Computed values

Formula, Symmetry, Case, Theory, Remark, Formation energy [eV per atom], experiment
monoclinic In2Ge2O7, -, -, LDA, -, -1.98, -
Al4As2S3, "P-6m2, No. 187", -, PBE, -, -0.45, -
YScN2, "C2/m, No. 12", -, LDA, doubtful: it includes the strain energy of another functional's geometry, -2.39, -
Ge4SSeTe2, "Pm, No. 6", "two-dimensional crystal, 1-layer-thick film", rev-vdW-DF2, -, -0.10, -
MgZnO2, "P3m1, No. 156", -, PBE, doubtful: it includes the strain energy of another functional's geometry, -2.08, -
α-NaS, "P-62m, No. 189", -, PET-MAD-S 1.6 (machine-learned potential), -, -1.03, formation enthalpy = -48.1 kcal/mol (298 K)
TaPtS3Se, "Pm, No. 6", "two-dimensional crystal, 1-layer-thick film", r2SCAN, doubtful: it includes the strain energy of another functional's geometry, -0.69, -
Tl2SrPbI6, "C2/m, No. 12", -, PET-MAD-S 1.6 (machine-learned potential), -, -1.28, -
hexagonal CuS, -, -, PBE, -, -0.20, formation enthalpy = -53.1 kJ/mol (298 K)
TiCuAl3, "P3m1, No. 156", -, PBE, doubtful: it includes the strain energy of another functional's geometry, -0.13, -
GaAlN2, "Cm, No. 8", -, MACE-MPA-0+D3(BJ) (machine-learned potential), -, -1.09, -
La3Rh3Sn2Sb, "Amm2, No. 38", -, MACE-MPA-0 (machine-learned potential), -, -0.94, -
MgZn2O3, "Imm2, No. 44", -, PBE, -, -1.84, -
La2Y2N3F3, "Pm, No. 6", -, SevenNet-l3i5 (machine-learned potential), -, -2.54, -
GePb3C3Sn, "P3m1, No. 156", -, r2SCAN+rVV10, doubtful: it includes the strain energy of another functional's geometry, 1.11, -
PtNiCu2, "Pmm2, No. 25", -, PBEsol, -, -0.05, -
BiSbSeTe2, "C2/m, No. 12", "two-dimensional crystal, 1-layer-thick film", PBE+D3(BJ), -, -0.16, -
CeAl3, Pm-3m, -, PET-OMat-S (machine-learned potential), -, -0.35, -
Cu3Ti-type Cu3Sn, -, -, PBEsol, -, -0.03, formation enthalpy = -32.8 kJ/mol (orthorhombic Cu3Ti type)
Fe2Co5, "C2/m, No. 12", -, r2SCAN, doubtful: it includes the strain energy of another functional's geometry, -0.02, -
Ge2SiN4, "P21/m, No. 11", -, PBE+D3(BJ), doubtful: it includes the strain energy of another functional's geometry, -0.48, -
Ge3SnSi2N8, Pm, -, PBEsol, doubtful, -0.36, -
NaGaF4, "Cmcm, No. 63", -, PBEsol, -, -2.72, -
AgInBi, "Imm2, No. 44", -, PET-OMat-S (machine-learned potential), -, 0.08, -